r2SCAN+U predicts that tetragonal sodium copper oxide NaCuO (I4/mmm) (temperature: 300) has a lattice thermal conductivity in its best direction at 300 K by the Boltzmann equation in r2SCAN+U of 5.37 W/(m K), a mean lattice thermal conductivity with one isotope of each element at 300 K by the Boltzmann equation in r2SCAN+U of 5.39 W/(m K), a share of the heat-carrying phonons' scattering that is by four-phonon collisions at 300 K by the Boltzmann equation in r2SCAN+U of 10.0 %, a free path beyond which half of the heat is carried at 300 K by the Boltzmann equation in r2SCAN+U of 25.3 nm, a lattice thermal conductivity along a at 300 K by the Boltzmann equation in r2SCAN+U of 5.37 W/(m K) and a lattice thermal conductivity along b at 300 K by the Boltzmann equation in r2SCAN+U of 5.37 W/(m K).